Computed values

a-InGaZnO4, O atom (bonded to 2 In and 2 Zn; 3.82 Å from the defect) at an O vacancy holding one H (charge -1; as H on metal; the missing O was bonded to 1 In, 1 Ga and 2 Zn; nearest metals Ga at 2.0 Å, In at 2.1 Å, Zn at 2.3 Å, Zn at 2.4 Å and In at 3.6 Å) / HSE06 on r²SCAN geometries (remark: such values missed their lab check; a learned potential made the glass; it may ionize in a larger cell; metals trap two of the electrons, and in HSE06 such forms are almost never as stable as charge +1) / NQCC C_Q for ¹⁷O: 2.06 MHz